Calculated properties

In-Ga-O in the amorphous phase (In:Ga at. ratio 1:1), O atom (neighbours Ga at 1.81 Å (which has 4 O), In at 2.06 Å (6 O), In at 2.30 Å (6 O); 2.9 Å from the defect) at an O vacancy (charge 0; the missing O was bonded to 1 In and 2 Ga; nearest metals Ga at 1.6 Å, In at 2.2 Å, Ga at 3.1 Å, Ga at 3.7 Å and In at 3.8 Å), 1 eV broadening, energy scale calibrated to ZnO's measured peak by r²SCAN with half a core hole (remark: such values missed their lab check; a learned potential made the glass) → onset of the O K-edge absorption (where the cross-section reaches 0.25 Mb) 531.89 eV, centroid of the O K-edge absorption (over 528 to 548 eV) 538.26 eV, peak energy of the O K-edge absorption (1st of 3 peaks) 534.4 eV, peak energy of the O K-edge absorption (2nd of 3 peaks) 537.2 eV, peak energy of the O K-edge absorption (3rd of 3 peaks) 545.0 eV
PhSH adsorbed on amorphous Si3N4 with 4.3 NH2 and 4.3 NH per nm², coverage 0.86 per nm², intact by r²SCAN+rVV10 (remark: one small patch, and a learned potential made the glass; the surface is metastable, as it has a lower form) → deformation energy of the surface 0.05 eV, deformation energy of the adsorbate 0.12 eV, interaction energy of the deformed adsorbate and surface -0.98 eV, nonlocal dispersion term of the adsorption energy -0.42 eV
a-In–Ga–Zn–O with cation ratio In:Ga:Zn = 1:1:2, In atom (bonded to 6 O at 2.06 to 2.49 Å), defect-free, quenched sample 2 by r²SCAN (remark: such values missed their lab check, which had only other elements; a learned potential made the glass) → quadrupole coupling C_Q of ¹¹⁵In 390 MHz, field-gradient asymmetry η 0.67
reaction Si(CH3)(N(C(CH3)(NCH(CH3)2))(CH(CH3)2))* → iPr-amd* + SiCH3* on Cu(111), iPr-amd: N,N'-diisopropylacetamidinate by harmonic transition-state theory on RPBE//rev-vdW-DF2 → log10 of the forward rate constant in s⁻¹ (200 °C) 4.5, log10 of the forward rate constant in s⁻¹ (300 °C) 5.8, log10 of the forward rate constant in s⁻¹ (400 °C) 6.7, log10 of the backward rate constant in s⁻¹ (300 °C, per site at unit coverages) 6.2
TiF4 adsorbed on bare monoclinic ZrO2(-111), coverage 0.75 per nm², intact by r²SCAN+rVV10 → net Bader charge on the adsorbate -0.38 e, vacuum level shift on adsorption 0.76 eV
POF3(ads) → PF2O(ads) + F(ads) on the Rh(111) surface by harmonic transition-state theory on rev-vdW-DF2 (remark: this method missed its lab check on barriers; no saddle, as the path falls straight to the products) → log10 of the forward rate constant in s⁻¹ (200 °C) 12.4, log10 of the forward rate constant in s⁻¹ (300 °C) 12.4, log10 of the forward rate constant in s⁻¹ (400 °C) 12.5, log10 of the backward rate constant in s⁻¹ (300 °C, per site at unit coverages) 6.4, log10 of the reaction probability per collision from the gas (300 °C) -0.5
a single Ag adatom on one layer of pseudomorphic Ag on W(110) by r²SCAN+rVV10 (remark: the clean slab's structure differs between functionals; the added element's arrangement is assumed) → distance to the nearest Ag atom (at its lowest site) 2.68 Å, height above the clean surface's outermost atom (at its lowest site) 2.03 Å, Bader charge (at its lowest site) -0.01 e, magnitude of its Hirshfeld spin moment (at its lowest site) 0.00 μB
hexagonal Ru (ruthenium metal) (P6_3/mmc, #194), Ru divacancy by RPBE + transition-state theory with r²SCAN vibrations (remark: the same calculation in r2SCAN missed its lab check on diffusion in compounds, but not in pure metals) → log10 of the defect's own diffusion coefficient in cm²/s at 300 °C (in the basal plane) -13.5
HfCp2Me2 adsorbed on α-cristobalite SiO2(101) with 2.4 OSiMe3 and 2.4 OH per nm², coverage 0.61 per nm², intact by r²SCAN+rVV10 (remark: one of several forms of this termination) → net Bader charge on the adsorbate 0.00 e, vacuum level shift on adsorption 0.25 eV
a shorted capacitor of wurtzite Al0.67Sc0.33N (0001) between Pt(111) electrodes, 10 cation planes thick, ordered alloy with zigzag chains of the rarer cation, fcc Pt strained to fit the film, abrupt single-domain model, at the interface that the polarization points toward by r²SCAN+rVV10 (remark: not checked against measurements) → distance from the film's outermost cations to the electrode's first plane 2.42 Å, buckling of the electrode's first plane 0.07 Å, Bader charge of the nearer half of the electrode -5.28 e/nm², mean Bader charge of the film's outermost N -2.18 e, greatest height of the film's N beyond its outermost cations -0.46 Å
ZrCl4 adsorbate on a substrate-free MoS2 monolayer, coverage 0.72 per nm², intact by r²SCAN+rVV10 → deformation energy of the surface 0.00 eV, deformation energy of the adsorbate 0.01 eV, interaction energy of the deformed adsorbate and surface -0.45 eV, nonlocal dispersion term of the adsorption energy -0.34 eV, zero-point energy change on adsorption 0.01 eV, highest harmonic wavenumber of the adsorbate 421 cm-1
amorphous In-Ga-Zn oxide (In:Ga:Zn = 3:1:1), In atom (bonded to 6 O; to 5 O without the defect; 2.77 Å from the defect) at interstitial H (charge -1; as a hydroxyl; nearest metals In at 2.7 Å, In at 2.8 Å, In at 2.9 Å, Ga at 2.9 Å and Zn at 3.1 Å) by r²SCAN (remark: such values missed their lab check, which had only other elements; a learned potential made the glass; it may ionize in a larger cell; metals trap two of the electrons, and in HSE06 such forms are almost never as stable as charge +1; includes a lasting rearrangement of the glass) → quadrupole coupling C_Q of ¹¹⁵In -174 MHz, field-gradient asymmetry η 0.54
the aqueous equilibrium [Ti(OH)4(H2O)2] + CH3O3S⁻ + H⁺ ⇌ [Ti(CH3O3S)(OH)3(H2O)2] + H2O, ligand, in any protonation state: methanesulfonate by ωB97M-V/SMD//B3LYP-D4 with 12 explicit outer waters plus a DLPNO-CCSD(T) correction found without them (remark: not checked against measurements, and ωB97M-V/SMD's mean absolute error on binding constants is 1.8 log units) → log10 of the equilibrium constant at 25 °C 7.7
an adlayer of atomic O on Si-terminated hexagonal MoSi2(10-11), 1.07 nm² cell by rev-vdW-DF2 (remark: not checked against measurements) → mean formation energy per adsorbate (0.9 per nm², against O2(g)) -3.44 eV
beta-gallia, beryllium-on-gallium substitution adjacent to a carbon-on-oxygen substitution (BeGa–CO), charge +3, at a 6-fold site of Ga and a 4-fold site of O, C1 but nearly Cs symmetry, local vibrational mode: the highest of 3, an asymmetric O-C-O stretch by r²SCAN → share of the mode's kinetic energy (on the defect's C) 0.68, share of the mode's kinetic energy (on an O 1.29 Å from the defect's C, the higher in share of 2 such) 0.17, share of the mode's kinetic energy (on an O 1.29 Å from the defect's C, the lower in share of 2 such) 0.13
CH3N(C)CH2(ads) → CH3N(C)CH(ads) + H(ads) on the Co(0001) surface by rev-vdW-DF2 → C-H distance in the transition state (breaking bond) 1.64 Å, magnitude of the transition state's imaginary frequency (rigid slab) 829 cm-1, net Bader charge on the adsorbate in the transition state -0.73 e, zero-point correction to the forward barrier -0.17 eV